Calculated properties

1. hexagonal BABF (space group P63/m): DFT (r2SCAN) shear modulus G 44 GPa, tensile modulus 111 GPa
2. monoclinic lithium iron(III) pyrophosphate (space group P21): r2SCAN+U shear modulus G 47 GPa, tensile modulus 115 GPa
3. Fe3Co4Ge (space group P4/mmm): DFT (r2SCAN) shear modulus G 111 GPa, tensile modulus 281 GPa
4. orthorhombic SrCoN (space group Pbcm): DFT-PBEsol shear modulus G 37 GPa, tensile modulus 93 GPa
5. tetragonal LiBSe2O8 (space group P-4): DFT (r2SCAN) shear modulus G 20 GPa, tensile modulus 48 GPa
6. tetragonal Sr8Co3MnGa4As4O12 (space group P-42m): DFT-PBEsol shear modulus G 61 GPa, tensile modulus 152 GPa
7. trigonal Mg3B2I12 (space group P-3): DFT (r2SCAN) shear modulus G 5 GPa, tensile modulus 12 GPa
8. triclinic Co3GaGe3 (space group P-1): DFT (r2SCAN) shear modulus G 76 GPa, tensile modulus 193 GPa
9. hexagonal BiGaO3 (space group P63/mmc): DFT (r2SCAN) shear modulus G 50 GPa, tensile modulus 135 GPa
10. monoclinic HgZnAs4 (space group C2): DFT (r2SCAN) shear modulus G 19 GPa, tensile modulus 49 GPa
11. Mg2GeO4 (space group Fd-3m): DFT (r2SCAN) shear modulus G 109 GPa, tensile modulus 272 GPa; vs experiment: shear modulus = 110 GPa (spinel, single crystal, 298 K)
12. monoclinic BeSiB2N4 (space group Pc): DFT (r2SCAN) shear modulus G 265 GPa, tensile modulus 617 GPa
13. tetragonal Mn2AlGe (space group I4/mmm): DFT (r2SCAN) shear modulus G 70 GPa, tensile modulus 173 GPa
14. monoclinic Ca4Ru3VO14 (space group C2): r2SCAN+U shear modulus G 80 GPa, tensile modulus 206 GPa
15. tetragonal YCoSn (space group P4/nmm): DFT (r2SCAN) shear modulus G 43 GPa, tensile modulus 108 GPa
16. trigonal KSbTeO6 (space group P312): r2SCAN+rVV10 shear modulus G 31.8 GPa, tensile modulus 81.5 GPa